Computed values

cubic lanthanum oxide in Ia-3, no. 206, calculated at 600 K
functional: r2SCAN meta-GGA
lattice thermal conductivity (kL): 3.4 W m-1 K-1
isotopically pure lattice thermal conductivity: 3.4 W m-1 K-1
lattice thermal conductivity κL for 100 nm grains: 2.5 W m-1 K-1
phonon thermal diffusivity Dph: 1.6 mm²/s
CV: 2.17 MJ/(m³ K)
specific-heat-weighted anharmonic phonon linewidth in percent of frequency: 5.2

YCuOSe in P4/nmm, no. 129, CB electrons
functional: HSE06+SOC
maximum S²σ/τ at 600 K for abs(S) ≥ 100 μV/K: 5.9 ×10¹⁰ W/(m K² s)